Simulation summary

Compound & System & Functional & Remark & Result \\
\hline
bilayer of GaSe-type GaInSe2 (Se-Ga-In-Se from the bottom) in AbbA CbbC stacking & sites labeled bottom to top, uppercase for anions and lowercase for cations & rev-vdW-DF2 & not checked against measurements; sensitive to the choice of valence shells & E − E(AbbA BaaB) -5.30 meV per unit cell; vdW gap d_vdW (atomic plane to atomic plane) 3.064 Å \\
bilayer of GaSe-type Ga2SSe (Se-Ga-Ga-S from the bottom) on GaSe midway between AbbA BaaB and AbbA CbbC stacking & stacking written from the bottom layer up, anion sites capitalized, lattice mismatch fully accommodated by strain & optB86b-vdW & not checked against measurements; sensitive to the choice of valence shells & E − E(AbbA BaaB) 13.43 meV per unit cell; vdW gap d_vdW (atomic plane to atomic plane) 3.343 Å \\
bilayer of GaSe-type GaInS2 (S-In-Ga-S from the bottom) on GaSe in AbbA AccA stacking & stacking written from the bottom layer up, anion sites capitalized, lattice mismatch fully accommodated by strain & HSE06-D3(BJ) on r2SCAN+rVV10 geometries & not checked against measurements; sensitive to the layer spacing, which this method didn't relax & E − E(AbbA BaaB) 101.96 meV per unit cell \\
an antiparallel bilayer of GaSe-type AlS in AbbA CbbC stacking & sites lettered from the bottom, anions in capitals & optB86b-vdW & not checked against measurements & E − E(AbbA BaaB) 1.44 meV per unit cell; vdW gap d_vdW (atomic plane to atomic plane) 3.179 Å; frequency of the shearing vibration between rigid layers 19.7 cm⁻¹; layer-breathing mode (LBM) frequency for rigid layers 39.4 cm⁻¹ \\
bilayer of GaSe-type In2SSe (S-In-In-Se from the bottom) on InSe with its upper layer shifted 5/12 of the cell's long diagonal from AbbA AccA stacking & sites lettered from the bottom, anions in capitals, strained to a common lattice, AbbA BaaB is at 1/3 & r2SCAN+rVV10 & not checked against measurements & E − E(AbbA BaaB) 10.82 meV per unit cell; vdW gap d_vdW (atomic plane to atomic plane) 3.158 Å; electrostatic potential of the top vacuum region relative to the bottom one 127.3 mV \\